[G0W0@ωB97X-D3(BJ)//ωB97X-D3(BJ)] gaseous Co(EtCp)H, name: (ethylcyclopentadienyl)hydridocobalt (remark: not checked against measurements): binding energy of occupied level 7, counted from the highest, with levels of like energy grouped = 10.0 eV, binding energy of occupied level 8, counted from the highest, with levels of like energy grouped = 11.8 eV, binding energy of occupied level 9, counted from the highest, with levels of like energy grouped = 12.2 eV, binding energy of occupied level 10, counted from the highest, with levels of like energy grouped = 12.2 eV, binding energy of occupied level 11, counted from the highest, with levels of like energy grouped = 12.2 eV, binding energy of occupied level 12, counted from the highest, with levels of like energy grouped = 12.3 eV
[DFT (LDA)] polar orthorhombic (Pca21) HfO2 with Sc on 12.5% of the cation sites and compensating vacancies on 3.12% of the O sites, (111) film at 0% biaxial strain, one quasi-random Hf28Sc4O62 cell, uniform polarization reversal with oxygen crossing the cation planes, through Pbcm (remark: the same calculation in r2SCAN+rVV10 missed its lab check; real films switch at far lower fields): intrinsic coercive field from the maximum slope of the switching path, forward = 16.4 MV/cm, E_c (intrinsic, max. path slope, backward) = 17.1 MV/cm
[PBEsol on HSE06 geometries] HfO2 (Pca21), La on Hf's site next to Ta on Hf's site, charge -3, spin 1/2, about C1 symmetry, nucleus: O with 4 Hf at 2.13 to 2.26 Å, 3.67 Å from the atom with the most spin (remark: the electron may be partly the host's own): ¹⁷O hyperfine coupling (A_xx + A_yy + A_zz)/3 = -4.64 MHz, electron–nuclear dipolar coupling constant T for ¹⁷O (A∥ = A_iso + 2T) = -1.44 MHz, electric quadrupole interaction constant eQV_zz/h of O-17 = -1.57 MHz, spin density integrated over the atom's Voronoi cell = 0.022 electrons
[HISS] 4H-SiC (P6_3mc), Sc–Sc defect pair (Sc_Si–Sc_Si), both defects at cubic (k) sites of the Si sublattice, net magnetic moment 1 μB when the charge is -1 and 0 μB when it is -2 (remark: the pair isn't bound at some charges; from an extrapolated curve; such barriers missed their lab check, and real ones can be far lower): classical hole trapping barrier from configuration-coordinate potential energy curves, defect charge -2 before capture = 0.53 eV
[transition-state theory on RPBE//r2SCAN+rVV10] clean GaP(001)-2×4 mixed-dimer model, reaction H2S(g) → SH* + H* (dissociative adsorption; SH goes to the Ga atom and H to the P atom) at the two atoms of one dimer (bare Ga and bare P), lateral cell size 2.36 nm² (remark: r2SCAN+rVV10 missed its lab check on barriers): log10(r/s⁻¹) per free site from the gas at 1 Torr and 400 °C = 1.4, log10(r/s⁻¹) per free site from the gas at 1 Torr and 550 °C = 1.7, log10(r/s⁻¹) per free site from the gas at 1 Torr and 700 °C = 1.9
[r2SCAN+rVV10] otherwise clean (110)-oriented InAs surface, reaction H* + H* → H2(g) (recombinative desorption) at two bonded surface atoms (In-H and As-H), lateral cell area of 1.57 nm² (remark: this method missed its lab check on barriers): E_act = 1.34 eV, energy barrier of the reverse surface reaction, from adsorbed products = 1.50 eV
[r2SCAN molecular dynamics] bare amorphous InGaZnO4, one impact of a neutral 25 eV Cl atom, incident along the normal, on a line that passes 0.86 Å from O 2.0 Å below the top and 1.02 Å from Zn 2.0 Å below the top, slab at 0 K, depths below the host's highest atom, negative above it (remark: one trajectory, not a mean; a learned potential made the glass): substrate kinetic energy E_k at 0.8 fs = 0.00 eV, substrate kinetic energy E_k at 6.1 fs = 0.00 eV, substrate kinetic energy E_k at 11.5 fs = 0.01 eV, substrate kinetic energy E_k at 16.8 fs = 0.05 eV, substrate kinetic energy E_k at 22.5 fs = 0.81 eV, substrate kinetic energy E_k at 25.6 fs = 3.52 eV
[HISS] an O vacancy near the interface of SiO2 on Si(001), 0.5 Å into the amorphous SiO2 from interface 1 (remark: one site in one model; a metastable level in HSE06; the same calculation in HSE06 missed its lab check): (+2/+1) charge transition level above the Si VBM = 0.31 eV
[DFT-HSE06] bixbyite In2O3 (Ia-3), Zn on In's site next to a vacancy of In, on the In site with 6 O neighbours at a mean 2.18 Å and the In site with 6 O neighbours at a mean 2.19 Å, net spin 2 μB at charge 0 and 1 μB at charge -1 (remark: the carrier changes its orbital on the way; such barriers missed their lab check, and real ones can be far lower): classical electron trapping barrier from configuration-coordinate potential energy curves, defect charge 0 before capture = 0.11 eV
[harmonic transition-state theory on RPBE//rev-vdW-DF2] CH3CHCHC(CH3)O* → CH3CCHC(CH3)O* + H* step on the (101) face of Al/Cu-terminated θ-CuAl2 (remark: the surface itself rearranges): base-10 logarithm of the per-site reverse rate constant in s⁻¹ at 300 °C and unit coverages = 11.4
[DFT-r2SCAN] a-In–Ga–Zn–O with cation ratio In:Ga:Zn = 1:2:1, O atom (bonded to 2 Ga and 1 Zn; 3.90 Å from the defect) at an O vacancy (charge +2; the missing O was bonded to 2 In, 1 Ga and 1 Zn; nearest metals Ga at 2.1 Å, In at 2.3 Å, Zn at 2.6 Å, In at 3.1 Å and Zn at 3.3 Å) (remark: such values missed their lab check; a learned potential made the glass): ¹⁷O quadrupole coupling C_Q (eQV_zz/h) = 5.81 MHz, η_Q = 0.27
[ωB97X-D3(BJ)] gaseous P(OH)(OiPr)2⁻, doublet, in loosely held pieces, anion of: hydroxydiisopropoxyphosphine: minimum P-O distance = 1.536 angstrom
[DFT-HSE06] 2H-AlN, Co substitutional on Al (Co_Al), charge -2, spin 1, about C1 symmetry, nucleus: Al with 4 N at 1.81 to 1.92 Å, 3.02 Å from the atom with the most spin (remark: the isotropic part lacks core polarization): ²⁷Al Fermi contact coupling A_iso = 4.01 MHz, ²⁷Al anisotropic hyperfine constant b (A∥ = a + 2b) = 0.71 MHz
[HSE06-D3(BJ)//r2SCAN+rVV10 with a ωB97M-V cluster correction] otherwise Cl-covered Si(001)-2×1, reaction P(SiH3)3(g) → P(SiH3)2* + SiH3* (dissociative adsorption) at the two atoms of one dimer (bare Si and bare Si), 2.36 nm² cell (remark: not checked against measurements): adsorption energy E_ads of the reactant (negative = exothermic) = -1.51 eV, reaction energy relative to the separated reactants = -2.37 eV
[r2SCAN on r2SCAN+rVV10 geometries] bare θ-TaN(0001), ending in Ta, reacted MeOH (split into CH3O (on Ta) and H (on Ta)), surface coverage 1.12 nm⁻² (remark: the surface is metastable, as it has a lower form; other products may be lower): work function after adsorption = 4.36 eV
[ωB97X-D3(BJ)] gaseous HfCl2(NH3)⁻, doublet, in loosely held pieces, anion of: amminedichlorohafnium: ZPE = 1.016 eV, lowest vibrational frequency in the harmonic approximation = 20 1/cm, max. harmonic vib. freq. = 3589 1/cm